Task: estimate the r²SCAN+rVV10 result for Nb3SBr6Cl (space group No. 156).
Answer: 3p orbital population per Cl atom (occupied states) 5.4 and Cl 3p-band center vs. VBM (occupied states) -4.03 eV